First-principles data

Within PBEsol + transition-state theory with r2SCAN vibrations, Mo3Al (Pm-3n) (0.2 at.% excess Mo) (remark: the same calculation in r2SCAN missed its lab check on diffusion in compounds; a lower path may exist) is found to have a Arrhenius activation energy at 300 °C of the net-transport (not tracer) diffusivity of Mo of 5.14 eV, a log10 of the net-transport (not tracer) diffusivity of Mo in cm²/s at 100 °C of -69.3, a log10 of the net-transport (not tracer) diffusivity of Mo in cm²/s at 300 °C of -45.1 and a log10 of the net-transport (not tracer) diffusivity of Mo in cm²/s at 400 °C of -38.4.